First-principles data

crystal; space group; theory; resistivity at 300 K [μΩ cm]
AgCuGe2; P-3m1; PBEsol; 15.9
Nb-Ru-Pt-Ir compound NbRuPtIr; P4mm, tetragonal; r2SCAN; 16.9
HfTa2C3; P-3m1; r2SCAN; 20.9
Zr2TaC2N; P-3m1, trigonal; PBEsol; 17.8